Simulation summary

Formula, System, Method, Remark, ⁷¹Ga C_Q [MHz]
amorphous InGaZnO4 (cooled at 270 K/ps), "Ga atom (bonded to 4 O; to 5 O without the defect; 2.10 Å from the defect) at an O vacancy (charge +2; the missing O was bonded to 1 In and 2 Ga; nearest metals Ga at 2.1 Å, In at 2.2 Å, Ga at 2.4 Å, Zn at 3.0 Å and Ga at 3.0 Å)", LAK on r2SCAN geometries, such values missed their lab check; a learned potential made the glass; includes a lasting rearrangement of the glass, -17.1
a-In–Ga–Zn–O with cation ratio In:Ga:Zn = 1:2:1, "Ga atom (bonded to 5 O; to 4 O without the defect; 3.77 Å from the defect) at interstitial H (charge -1; as H on metal; nearest metals Ga at 1.6 Å, Zn at 2.1 Å, Ga at 2.7 Å, Ga at 3.1 Å and Ga at 3.2 Å)", LAK on r2SCAN geometries, such values missed their lab check; a learned potential made the glass; usually not the lowest form at this charge; includes a lasting rearrangement of the glass, 14.3